According to PBEsol, tetragonal KCdPO4 (I-4, #82) has an E_f of -2.0 eV per atom.